binary-encounter-Bethe (BEB) theory on Hartree-Fock orbitals with an ωB97M-V threshold predicts that gaseous HfCpMe2 (name: (cyclopentadienyl)dimethylhafnium) (remark: not checked against measurements; Hartree-Fock's electronic state may differ from DFT's) has a peak electron-impact total ionization cross section (TICS) of 21.9 Å² and an electron energy at the ionization cross section maximum of 70 eV. binary-encounter-Bethe (BEB) theory on Hartree-Fock orbitals with an ωB97M-V threshold predicts that gaseous HfH3Cl (name: chlorotrihydridohafnium) (remark: not checked against measurements; Hartree-Fock's electronic state may differ from DFT's) has a peak electron-impact total ionization cross section (TICS) of 8.83 Å² and an electron energy at the ionization cross section maximum of 65 eV. binary-encounter-Bethe (BEB) theory on Hartree-Fock orbitals with an ωB97M-V threshold predicts that gaseous BH(NH2) (name: amidohydridoboron) (remark: not checked against measurements) has a peak electron-impact total ionization cross section (TICS) of 5.01 Å² and an electron energy at the ionization cross section maximum of 70 eV. binary-encounter-Bethe (BEB) theory on Hartree-Fock orbitals with an ωB97M-V threshold predicts that gaseous GaCp (name: (cyclopentadienyl)gallium) (remark: not checked against measurements) has a peak electron-impact total ionization cross section (TICS) of 14.1 Å² and an electron energy at the ionization cross section maximum of 70 eV. binary-encounter-Bethe (BEB) theory on Hartree-Fock orbitals with an ωB97M-V threshold predicts that gaseous InH(NMe2)2 (name: bis(dimethylamido)hydridoindium) (remark: not checked against measurements) has a peak electron-impact total ionization cross section (TICS) of 20.1 Å² and an electron energy at the ionization cross section maximum of 76 eV. binary-encounter-Bethe (BEB) theory on Hartree-Fock orbitals with an ωB97M-V threshold gives gaseous CdH2 (name: cadmium dihydride) (remark: not checked against measurements) a peak electron-impact total ionization cross section (TICS) of 5.10 Å² and an electron energy at the ionization cross section maximum of 73 eV. binary-encounter-Bethe (BEB) theory on Hartree-Fock orbitals with an ωB97M-V threshold predicts that gaseous Al(SiH3)Cl2 (name: dichloro(silyl)aluminium) (remark: not checked against measurements) has a peak electron-impact total ionization cross section (TICS) of 13.1 Å² and an electron energy at the ionization cross section maximum of 64 eV. binary-encounter-Bethe (BEB) theory on Hartree-Fock orbitals with an ωB97M-V threshold predicts that gaseous ZnCl2(OH2) (name: aquadichlorozinc) (remark: not checked against measurements) has a peak electron-impact total ionization cross section (TICS) of 11.2 Å² and an electron energy at the ionization cross section maximum of 76 eV. binary-encounter-Bethe (BEB) theory on Hartree-Fock orbitals with an ωB97M-V threshold gives gaseous RuCp(CO)2 (name: dicarbonyl(cyclopentadienyl)ruthenium) (remark: not checked against measurements; Hartree-Fock's electronic state may differ from DFT's) a peak electron-impact total ionization cross section (TICS) of 20.3 Å² and an electron energy at the ionization cross section maximum of 82 eV. binary-encounter-Bethe (BEB) theory on Hartree-Fock orbitals with an ωB97M-V threshold gives gaseous HfCl(OEt) (name: chloro(ethoxo)hafnium) (remark: not checked against measurements; Hartree-Fock's electronic state may differ from DFT's; the spin-orbit correction may lower a closed shell slightly too much) a peak electron-impact total ionization cross section (TICS) of 14.5 Å² and an electron energy at the ionization cross section maximum of 71 eV. binary-encounter-Bethe (BEB) theory on Hartree-Fock orbitals with an ωB97M-V threshold gives gaseous n-C4F9 (name: nonafluorobutyl radical) a peak electron-impact total ionization cross section (TICS) of 13.2 Å². binary-encounter-Bethe (BEB) theory on Hartree-Fock orbitals with an ωB97M-V threshold predicts that gaseous BHBr (name: bromohydridoboron) (remark: not checked against measurements) has a peak electron-impact total ionization cross section (TICS) of 6.41 Å² and an electron energy at the ionization cross section maximum of 62 eV. binary-encounter-Bethe (BEB) theory on Hartree-Fock orbitals with an ωB97M-V threshold gives gaseous ZnH(SMe) (name: hydrido(methanethiolato)zinc) (remark: not checked against measurements) a peak electron-impact total ionization cross section (TICS) of 9.97 Å² and an electron energy at the ionization cross section maximum of 68 eV. binary-encounter-Bethe (BEB) theory on Hartree-Fock orbitals with an ωB97M-V threshold predicts that gaseous RuO2I (name: iododioxoruthenium) (remark: not checked against measurements; Hartree-Fock's electronic state may differ from DFT's) has a peak electron-impact total ionization cross section (TICS) of 11.1 Å² and an electron energy at the ionization cross section maximum of 76 eV. binary-encounter-Bethe (BEB) theory on Hartree-Fock orbitals with an ωB97M-V threshold gives gaseous [ZnBr2]2 (name: zinc dibromide dimer) (remark: not checked against measurements) a peak electron-impact total ionization cross section (TICS) of 19.4 Å² and an electron energy at the ionization cross section maximum of 68 eV. binary-encounter-Bethe (BEB) theory on Hartree-Fock orbitals with an ωB97M-V threshold gives gaseous LaCl3(NCMe) (name: (acetonitrile)trichlorolanthanum) (remark: not checked against measurements; Hartree-Fock's electronic state may differ from DFT's) a peak electron-impact total ionization cross section (TICS) of 20.6 Å² and an electron energy at the ionization cross section maximum of 70 eV.